Simulation summary

At the r²SCAN+SOC level, tantalum at the hafnium position in cubic Laves phase HfFe2 (Ta doping level: 25%) shows a density of states within about 0.4 eV of the Fermi level of 0.569 states/eV per atom, a net spin moment of the cell of 14.91 μB, a largest spin moment on one atom of 2.378 μB and a largest orbital moment on one atom, in size of 0.049 μB.
At the DFT-HSE06 level, Nb2Co3Ag [Ama2] shows a density of states within about 0.4 eV of the Fermi level of 0.648 states/eV per atom.
At the DFT-HSE06 level, platinum at the titanium position in beta-Ti3Au (1 out of 24) shows a density of states within about 0.4 eV of the Fermi level of 0.549 states/eV per atom.
At the DFT-PBEsol level, Mg2Pt [I4/mcm] shows a density of states within about 0.4 eV of the Fermi level of 0.315 states/eV per atom.
According to r²SCAN+SOC, a neutral missing zinc atom (9-fold site) in BaMg6Zn4 [P-6m2] (33-atom simulation cell) has a density of states within about 0.4 eV of the Fermi level of 0.407 states/eV per atom.
According to DFT-PBEsol, HfZr5VSb2 [Amm2] has a density of states within about 0.4 eV of the Fermi level of 0.846 states/eV per atom, a shear modulus (Hill average) of 50.91 GPa, a Young's modulus (Hill average) of 133.3 GPa, a highest zone-centre vibration of the computed cell of 253.9 cm⁻¹, an energy of mixing from Zr6VSb2 and Hf6VSb2 in the P-62m structure of 9.777 meV/atom and a Poisson's ratio (Hill average) of 0.309.
At the DFT-PBEsol level, cadmium at the silicon position in Cr3Si-type trimolybdenum silicide (Cd doping level: 25%) shows a density of states within about 0.4 eV of the Fermi level of 0.479 states/eV per atom.
At the DFT-PBEsol level, a neutral magnesium-on-lanthanum antisite defect (13-fold site) in SrMg4La5 [P4/mmm] (40-atom simulation cell) shows a density of states within about 0.4 eV of the Fermi level of 1.146 states/eV per atom.
According to DFT-HSE06, Ta2NbRu4Co5 [Pm] has a density of states within about 0.4 eV of the Fermi level of 0.598 states/eV per atom.
According to r²SCAN+SOC, zinc at the copper position in Ca3Cu2 [P4/mbm] (1 out of 12) has a density of states within about 0.4 eV of the Fermi level of 0.646 states/eV per atom.
According to DFT-r2SCAN, CrRh3 [P63/mmc] has a density of states within about 0.4 eV of the Fermi level of 1.042 states/eV per atom and a largest spin moment on one atom of 0.001 μB.
At the mBEEF level, a neutral missing platinum atom in PtPdAgB [R3m] (28-atom simulation cell) shows a density of states within about 0.4 eV of the Fermi level of 0.229 states/eV per atom.
At the mBEEF level, Cr7Co [Im-3m] (far configuration) (remark: doubtful) shows a density of states within about 0.4 eV of the Fermi level of 0.428 states/eV per atom, a spin polarisation near the Fermi level of 64.87 %, a net spin moment of the cell of 6.566 μB and a largest spin moment on one atom of 2.744 μB.
At the DFT-PBEsol level, HfNi2Si3 [C2/m] shows a density of states within about 0.4 eV of the Fermi level of 0.350 states/eV per atom.
According to HISS, Y4PtGa3 [Cm] has a density of states within about 0.4 eV of the Fermi level of 0.499 states/eV per atom.
At the DFT-PBEsol level, α-Sr2VO4 [I4/mmm] shows a density of states within about 0.4 eV of the Fermi level of 0.295 states/eV per atom, a spin polarisation near the Fermi level of 70.39 % and a largest spin moment on one atom of 0.595 μB.
At the DFT (LDA) level, a neutral missing silicon atom (next to 2 Si, 2 Ti, 4 V and 3 Zr) in Zr3Ti3V4Si6 [Amm2] (32-atom simulation cell) (remark: doubtful: the average over energy may be far from the value at the Fermi level itself, and can even change the other way) shows a density of states within about 0.4 eV of the Fermi level of 0.769 states/eV per atom.
At the DFT-HSE06 level, a neutral silver-on-magnesium antisite defect (12-fold site) in BaMg6Ag4 [P-6m2] (33-atom simulation cell) shows a density of states within about 0.4 eV of the Fermi level of 0.467 states/eV per atom.
At the v2-sregTM level, a neutral missing gallium atom in TaPt9Ga2 [P4/mmm] (24-atom simulation cell) shows a density of states within about 0.4 eV of the Fermi level of 0.566 states/eV per atom.
At the r²SCAN+SOC level, nitrogen at the carbon position (site 6 of 7) in Hf2Ta3Nb2C7 [I4mm] (N doping level: 14.3%) shows a density of states within about 0.4 eV of the Fermi level of 0.286 states/eV per atom.
According to r²SCAN+SOC, antimony at the germanium position in Hf2Ge [I4/mcm] (1 out of 8) has a density of states within about 0.4 eV of the Fermi level of 0.376 states/eV per atom.
According to r²SCAN+SOC, a neutral magnesium-on-palladium antisite defect (site 4 of 4) in MgTi2Pd9 [P4/mmm] (48-atom simulation cell) has a density of states within about 0.4 eV of the Fermi level of 0.446 states/eV per atom.
At the r²SCAN+rVV10 level, Pb substituting for Sb in Y4SiSb2 [I-42d] (1 in 8) shows a density of states within about 0.4 eV of the Fermi level of 0.739 states/eV per atom.
At the rev-vdW-DF2 level, antimony at the tin position in romarchite (tin monoxide) (Sb doping level: 6.25%) shows a density of states within about 0.4 eV of the Fermi level of 0.083 states/eV per atom.